Calculated properties

At the r²SCAN level, Hg2Mg3S4Se (space group R3m) shows a unit cell dimension a of 4.122 Å, a lattice parameter c of 50.31 Å, a D_calc of 4.584 g cm⁻³, an average distance from each atom to its closest neighbor of 2.487 Å, a minimum first-shell coordination distance d_min of Mg of 2.441 Å and a maximum first-shell bond length around magnesium of 2.537 Å.
According to MACE-MPA-0 (machine-learned potential), TaLaSr2O6 (space group No. 12) (-2% biaxial strain in the (001) plane) has a V/N of 15.2 A^3/atom.